formula; symmetry; case; method; result; expt.
orthorhombic InLaSr2Se4; No. 65; -; r2SCAN+rVV10; "density 5.00 g/cm³; energy above competing phases 65 meV/atom; cohesive energy 4.64 eV/atom"; -
TaNi3; P4/mmm; -; r2SCAN; "density 12.32 g/cm³; energy above competing phases 21 meV/atom; cohesive energy 5.80 eV/atom; states at Fermi level 0.21 per eV per atom"; -
orthorhombic Nb2MgO4; No. 58; -; r2SCAN; "density 5.83 g/cm³; energy above competing phases -10 meV/atom; cohesive energy 6.46 eV/atom"; -
NiWO4; P2/c; -; r2SCAN+U; "density 7.91 g/cm³; energy above competing phases -62 meV/atom"; -
triclinic MnCo4Li3O8; No. 2; -; r2SCAN; "density 5.21 g/cm³; energy above competing phases 68 meV/atom; cohesive energy 4.76 eV/atom"; -
triclinic NbMnF6; No. 2; -; r2SCAN+U+rVV10; "density 3.96 g/cm³; energy above competing phases 1 meV/atom"; -
orthorhombic ZnNiY; No. 62; -; PBE; "density 6.56 g/cm³; energy above competing phases -18 meV/atom; cohesive energy 3.81 eV/atom; states at Fermi level 0.62 per eV per atom"; -
tetragonal VCs4P2F2; No. 139; -; r2SCAN; "density 3.48 g/cm³; energy above competing phases 41 meV/atom; cohesive energy 3.38 eV/atom; states at Fermi level 0.02 per eV per atom"; -
MnFeO3; R-3; -; r2SCAN+U; "density 5.15 g/cm³; energy above competing phases 52 meV/atom"; MnFeO3 (bixbyite, Ia-3): density = 4.945 g/cm³
rhombohedral Cr2CuS3Cl; No. 166; -; PBE; "density 3.95 g/cm³; energy above competing phases 49 meV/atom; cohesive energy 3.87 eV/atom"; -
monoclinic TiCs2S5; No. 4; -; r2SCAN+rVV10; "density 3.18 g/cm³; cohesive energy 3.90 eV/atom"; -
corundum-type thulium(III) sulfide; -; -; PBE; "density 5.89 g/cm³; energy above competing phases 20 meV/atom"; Tm2S3 (Ho2S3 type, P21/m): density = 6.27 g/cm³
orthorhombic CoZrP; No. 62; -; r2SCAN; "density 7.27 g/cm³; energy above competing phases -74 meV/atom; cohesive energy 5.74 eV/atom; states at Fermi level 0.14 per eV per atom"; -
NiFe2VO6; Pc; -; r2SCAN; "density 5.35 g/cm³; energy above competing phases 57 meV/atom; cohesive energy 5.41 eV/atom"; -
orthorhombic Os2Sc7Te2; No. 44; no spin; r2SCAN; "density 6.52 g/cm³; cohesive energy 5.17 eV/atom; states at Fermi level 0.889 per eV per atom"; -
EuHgSnS4; Ama2; -; r2SCAN+rVV10; "density 5.70 g/cm³; energy above competing phases 62 meV/atom; cohesive energy 3.69 eV/atom"; EuHgSnS4 (orthorhombic): density = 5.599 g/cm³ (single crystal, calculated from X-ray cell)
triclinic Mn4Ca3N7; No. 1; -; r2SCAN; "density 4.67 g/cm³; energy above competing phases 125 meV/atom; cohesive energy 4.48 eV/atom"; -
orthorhombic Ni2Sc2Si; No. 64; -; r2SCAN; "density 5.09 g/cm³; energy above competing phases 9 meV/atom; cohesive energy 5.13 eV/atom; states at Fermi level 0.45 per eV per atom"; -
monoclinic MgTeO4; No. 14; -; r2SCAN; "density 5.36 g/cm³; energy above competing phases -53 meV/atom; cohesive energy 4.33 eV/atom"; -
Sm2Co15Ga2; R-3m; -; r2SCAN; "density 8.86 g/cm³; energy above competing phases 83 meV/atom; states at Fermi level 0.65 per eV per atom"; -
monoclinic TaNBr; No. 11; -; r2SCAN+rVV10; "density 8.02 g/cm³; cohesive energy 6.06 eV/atom; states at Fermi level 0.138 per eV per atom"; -
monoclinic TcWNa2O6; No. 11; -; r2SCAN+rVV10; "density 6.33 g/cm³; energy above competing phases 12 meV/atom; cohesive energy 5.59 eV/atom"; -
hexagonal Na3SeS2; No. 189; -; r2SCAN+rVV10; "density 2.54 g/cm³; energy above competing phases 18 meV/atom; cohesive energy 3.03 eV/atom"; -
VFe; Pm-3m; -; PBE; "density 7.42 g/cm³; energy above competing phases 21 meV/atom; cohesive energy 5.28 eV/atom; states at Fermi level 1.27 per eV per atom"; -
cubic titanium dioxide (TiO2); No. 227; -; r2SCAN; "density 3.63 g/cm³; energy above competing phases 198 meV/atom; cohesive energy 6.58 eV/atom"; "TiO2 (rutile, P42/mnm): cohesive energy = 6.6 eV per atom; TiO2 (tetragonal): density = 4.24 g/cm³ (X-ray)"
cubic SnSc3; No. 221; -; r2SCAN; "density 4.57 g/cm³; energy above competing phases 7 meV/atom; cohesive energy 4.34 eV/atom; states at Fermi level 0.63 per eV per atom"; -
monoclinic RbSi2BO6; No. 9; -; PBE; "density 3.06 g/cm³; energy above competing phases 21 meV/atom; cohesive energy 6.06 eV/atom"; -
monoclinic Mg(NO3)2·2H2O; No. 14; -; r2SCAN+rVV10; "density 2.20 g/cm³; energy above competing phases -11 meV/atom; cohesive energy 3.95 eV/atom"; density = 2.0256 g/cm³ (298 K)
tetragonal Pd2Sb; No. 129; no spin; r2SCAN; "density 10.32 g/cm³; cohesive energy 3.98 eV/atom; states at Fermi level 0.624 per eV per atom"; Pd2Sb (naldrettite, Cmc21): density = 10.694 g/cm³ (calculated from X-ray cell)
orthorhombic Li5BO4; No. 59; -; r2SCAN; "density 2.29 g/cm³; energy above competing phases 50 meV/atom; cohesive energy 4.78 eV/atom"; -
tetragonal VLaNaO4; No. 129; -; r2SCAN+rVV10; "density 5.19 g/cm³; energy above competing phases 28 meV/atom; cohesive energy 6.10 eV/atom"; -
cubic tin monosulfide (SnS); No. 221; -; PBE; "density 5.61 g/cm³; energy above competing phases 312 meV/atom; cohesive energy 3.26 eV/atom; states at Fermi level 0.56 per eV per atom"; SnS (Pnma): density = 5.08 g/cm³ (288 to 298 K), cohesive energy = 682 kJ/mol (heats of formation)